First-principles data

AlBNP [Pmc21], +3% (100) biaxial strain, out-of-plane dimension fixed by PBE0 -> theoretical smallest direct gap 2.514 eV
MgS2 [Pa-3], (001)-plane biaxial strain: -2% by PBEsol -> theoretical band gap 2.27 eV
Ga2Si2O7 [C2/m] by PBEsol (remark: without LO-TO splitting) -> highest phonon wavenumber at q = 0 (without LO–TO splitting) 1192 cm^-1
niobium gallium carbide [R-3m] by PBEsol -> N(E) within ~0.2 eV of EF 0.437 states/eV per atom, ⟨vF⟩ 4.879 10⁵ m/s, direction-averaged ωp 4.895 eV, intraband plasma energy for polarisation parallel to the basal plane 4.894 eV, Drude plasma frequency for light polarized along c 4.896 eV, direction-averaged ρλ 11.79 10⁻¹⁶ Ω m²
Ag2CuSiTe4 [I-42m], uniaxial ε_[001] = +3%, ε⊥ = 0 by HSE06 -> theoretical band gap 0.00 eV
ordered Sb2Te0.5Se2.5 [Cm] by r2SCAN+D3(BJ) (remark: without LO-TO splitting) -> highest phonon wavenumber at q = 0 (without LO–TO splitting) 205 cm^-1
Bi7SbO12 [P1] by PBEsol -> cell volume per atom 17.5 Å3/atom
ordered Si0.25Ge0.75O2 [P-4] by PET-OMAD-S+D3(BJ) (machine-learned potential) -> energy of mixing ΔE_mix (reference states: SiO2 and GeO2, both in space group I-42d) 7.921 meV atom⁻¹